VTaO4 [P2_1/c], (001) surface, 5.0 Å thick layer by r2SCAN+D3(BJ) → maximum spin magnetic moment on a single atom 1.553 Bohr magnetons
Fe2PtPdNi2 [P4/mmm], (110) surface, 11.1 Å thick layer by HSE06 (remark: doubtful: the cells may be in different spin or electronic states, so their differences needn't come from the stated change) → maximum spin magnetic moment on a single atom 3.470 Bohr magnetons
PdNiF6 [R-3], (11-20) surface, 12.3 Å film by HISS → maximum spin magnetic moment on a single atom 1.815 Bohr magnetons
Rb2ReCl6 [Fm-3m], (111) surface, 11.5 Å film by PBEsol (remark: not the ground state) → maximum spin magnetic moment on a single atom 1.910 Bohr magnetons
Pb2FeTaO6 [I4/m], (100) surface, 5.6 Å thick layer by HSE06 (remark: not the ground state) → maximum spin magnetic moment on a single atom 3.979 Bohr magnetons
In2MnNiO6 [P2_1/c], (010) surface, 10.6 Å thick layer by vdW-DF2 → maximum spin magnetic moment on a single atom 2.761 Bohr magnetons
Rb6Ag3Cr3Se2Cl16 [P1], middle dopant pair by r²SCAN → maximum spin magnetic moment on a single atom 2.901 Bohr magnetons
K4H3Cl [Cmmm], S(Cl) center, 1/8 substitution by HLE17 (remark: doubtful: differences from other cells or methods may come from unequal k-meshes, smearings or other settings) → maximum spin magnetic moment on a single atom 0.550 Bohr magnetons
La2FeZnO6 [R-3] by HSE06 (remark: doubtful: the run may have ended in a false, metastable or unconverged electronic or spin state) → maximum spin magnetic moment on a single atom 2.114 Bohr magnetons
double perovskite La2ZnIrO6, (010) surface, 11.5 Å thick layer by r2SCAN+D3(BJ) → maximum spin magnetic moment on a single atom 0.508 Bohr magnetons
Li2UN2 [P-3m1], (11-20) surface, 3.4 Å film by HSE06 → maximum spin magnetic moment on a single atom 1.257 Bohr magnetons
Ba5Sb4 [P21/c], S substituting for Sb (7-fold site), 1 in 16 by PBEsol+D3(BJ) (remark: doubtful: differences from other cells or methods may come from unequal k-meshes, smearings or other settings) → maximum spin magnetic moment on a single atom 0.000 Bohr magnetons
InMnGaF6 [P312], (11-20) surface, 5.4 Å thick layer by HSE06 → maximum spin magnetic moment on a single atom 4.348 Bohr magnetons
Cr3AgO8 [P-1] by PBEsol (remark: doubtful: it relaxed to a cell whose proportions differ from the given one's by over 8%) → maximum spin magnetic moment on a single atom 2.157 Bohr magnetons
CaFe2BiO6 [R3] by HSEsol → maximum spin magnetic moment on a single atom 3.919 Bohr magnetons
Mg4Sc5Ni [P4/mmm] by HSE06 (remark: doubtful: a missing or small moment may come from starting with too little spin, or none) → maximum spin magnetic moment on a single atom 0.003 Bohr magnetons
IrCoGe2 [Fm-3m] by PBEsol → maximum spin magnetic moment on a single atom 1.168 Bohr magnetons
β-RbCrCl3, (100) surface, 6.0 Å thick layer by HISS (remark: not the ground state) → maximum spin magnetic moment on a single atom 3.644 Bohr magnetons
Ba6Ni5O15 [R32] by TASK → maximum spin magnetic moment on a single atom 1.646 Bohr magnetons
VPtSe4, 2D sheet by r²SCAN → maximum spin magnetic moment on a single atom 1.284 Bohr magnetons
MgZrTa2O8 [P2], N(O) center (site 2 of 4), 1/16 substitution by r²SCAN (remark: doubtful: differences from other cells or methods may come from unequal k-meshes, smearings or other settings) → maximum spin magnetic moment on a single atom 0.666 Bohr magnetons
VSe2 [Cmce], 2D sheet, 4L by HSE06+D3(BJ) → maximum spin magnetic moment on a single atom 1.354 Bohr magnetons
V2S3 [R-3c], (10-11) surface, 4.6 Å thick layer by HSE06 → maximum spin magnetic moment on a single atom 2.006 Bohr magnetons
UV2O6 [P-31m] by HSE06 → maximum spin magnetic moment on a single atom 1.163 Bohr magnetons